First-principles data

We ran MN15-L on V₄TiC₅ (space group R-3m) and found that its DOS within ~0.2 eV of EF is 0.347 states/eV per atom.